DFT results

formula, case, method, remark, "stable defect charge at E_F − E_V = 0, with E_V that of a-In3GaZn2O8 [e]", equilibrium charge state at E_F = E_C in a-In3GaZn2O8 [e]
oxygen interstitial near the heterointerface of an amorphous HfO2 film on amorphous In3GaZn2O8, "1.0 Å into the amorphous HfO2 from interface 1, bonded to 2 Hf + 1 O + 1 Zn at charge +2, bonded to 1 Hf + 1 In + 1 Zn at charge -2", HISS, one site in one model; shallow levels aren't counted; includes a wider rearrangement of the stack; the defect moves or rebonds away from this site, 2, -2